DFT results

Crystal & Space group & Functional & Result \\
\hline
CaBePu2N4 & Cmcm & hybrid DFT (HSE06) & calculated minimum direct energy gap 0.71 eV \\
PtGaF₆ & P1̄, no. 2 & hybrid DFT (HSE06) & calculated minimum direct energy gap 3.16 eV \\
Rb₂ScSi₄O₁₀F & P2₁/m, no. 11 & hybrid DFT (HSE06) & calculated minimum direct energy gap 6.89 eV; calculated band gap with SOC 6.86 eV \\
Al₅As₂PSe₃ & Pmm2, no. 25 & hybrid DFT (HSE06) & calculated minimum direct energy gap 1.95 eV; calculated band gap with SOC 1.94 eV \\